Computed values

a search for other structures (r2SCAN, from learned potentials' guesses) run on orthorhombic Lu4RuOs (Cmmm, no. 65) finished: height above the crystal of the lowest other structure that a search finds = 0.0 meV per atom